Calculated properties

Crystal; Space group; Theory; Result
FeMg3Ca4Si8O24; #1; r2SCAN+U; "mean Bader charge (Ca) 1.63 e; mean Bader charge (Mg) 1.77 e; mean Bader charge (Fe) 1.51 e; mean Bader charge (Si) 3.32 e; mean Bader charge (O) -1.66 e"
Co16Zr6Si7 G phase; -; DFT (r2SCAN); "mean Bader charge (Zr) 1.48 e; mean Bader charge (Co) -0.49 e; mean Bader charge (Si) -0.15 e"
Ru2NdP2; #139; DFT (r2SCAN); "mean Bader charge (Nd) 1.63 e; mean Bader charge (Ru) -0.24 e; mean Bader charge (P) -0.57 e"
CsIO4; Pnma; DFT (r2SCAN); "mean Bader charge (Cs) 0.93 e; mean Bader charge (I) 3.35 e; mean Bader charge (O) -1.07 e"